1. HgMgS4Zn2 (I-42m): G0W0 from r2SCAN (with r2SCAN's spin-orbit coupling added) calculated smallest direct gap from G0W0 with spin-orbit coupling 3.05 eV, calculated direct QP gap minus fundamental QP gap (G_0W_0, SOC included) 0.00 eV
2. Li3La4Bi8 (P-4m2): r2SCAN+rVV10 calculated E_gap 0.00 eV
3. Ca3Au2Bi2 (Immm): r2SCAN+rVV10 net magnetization 0.00 Bohr magnetons per atom
4. Ag2BeGeSe4 (I-4): a search for surface states (r2SCAN) (remark: may differ on a face or cut of like energy; a learned potential puts a cut that couldn't be used 0.08 J/m² lower) calculated energy depth to which empty surface states extend into the bandgap 0.13 eV, calculated intrusion of filled surface bands into the bulk gap 0.31 eV, calculated portion of the bandgap spanned by surface states 0.44 eV